When the reaction H2O2* → OOH* + H* on Mo(110) precovered with 1.7 C6H6 per nm² (1.75 nm² cell) is calculated with optB88-vdW//rev-vdW-DF2 (remark: the same calculation in rev-vdW-DF2 missed its lab check on clean surfaces' barriers; only an estimate, as no saddle converged; a reactant or product has no intact minimum), the transition-state energy relative to the gas-phase reactant is -0.68 eV.

We ran rev-vdW-DF2 on the reaction RuCp2* → Ru(Cp)* + (Cp)* on Ru(10-15) precovered with 1.8 (Cp) per nm² (A = 1.69 nm²) (remark: this method missed its lab check on clean surfaces' barriers) and found that its transition-state energy relative to the gas-phase reactant is -2.40 eV.

When the reaction Rh(Me-amd)(CO)2* → Rh(CH3NC(CH3)NCH2)(CO)2* + H* on Rh(111) precovered with 10.2 O per nm² (1.57 nm² cell, Me-amd: N,N'-dimethylacetamidinate) is calculated with RPBE//rev-vdW-DF2 (remark: any barrier to entering the layer is left out), the transition-state energy relative to the gas-phase reactant is 1.14 eV.

When the reaction CH3CH2OH* → CH3CHOH* + H* on Ir(111) precovered with 2.9 PF3 per nm² (1.03 nm² cell) is calculated with r2SCAN+rVV10//rev-vdW-DF2 (remark: the same calculation in rev-vdW-DF2 missed its lab check on clean surfaces' barriers; any barrier to entering the layer is left out), the transition-state energy relative to the gas-phase reactant is -0.32 eV.